Computed values

K$_{3}$In$_{2}$I$_{5}$ (No. 12) by PBEsol → highest zone-centre vibration of the computed cell 117.6 cm⁻¹
SbAsTe$_{2}$Se (No. 8) by rVV10 → highest zone-centre vibration of the computed cell 204.8 cm⁻¹, energy of mixing from SbAsTe3 and SbAsSe3 in the C2/m structure -1.705 meV/atom
KVBrCl$_{5}$ (No. 44) by LDA → highest zone-centre vibration of the computed cell 382.5 cm⁻¹
CdZn$_{2}$S$_{3}$ (No. 9) by HSE12 → highest zone-centre vibration of the computed cell 326.9 cm⁻¹
ZrBiSe (No. 12) by PET-OMAD-S (machine-learned potential) → highest zone-centre vibration of the computed cell 217.4 cm⁻¹
CaRh$_{3}$SnGe (No. 187) by HSE06 → highest zone-centre vibration of the computed cell 308.5 cm⁻¹
NbCoNiSi$_{2}$ (No. 22) by SevenNet-0 (machine-learned potential) (remark: doubtful: it relaxed to a cell whose proportions differ from the given one's by over 8%) → highest zone-centre vibration of the computed cell 524.4 cm⁻¹, energy of mixing from NbNi2Si2 and NbCo2Si2 in the I4/mmm structure 10.04 meV/atom
Zr2N2Se (C2/m) by PET-OMat-S (machine-learned potential) → highest zone-centre vibration of the computed cell 639.2 cm⁻¹